First-principles data

## an O vacancy with added H near the interface of amorphous SiO2 on amorphous InGaZnO4 (model 2), 0.4 Å into the amorphous SiO2 from interface 1
HSE results
remark: one site in one model; the passivant doesn't stay bonded at the defect; includes a wider rearrangement of the stack; an unsure charge correction; its depth differs with its charge; this method missed its lab check
transition level above valence band of amorphous InGaZnO4 (+3/+1): 1.99 eV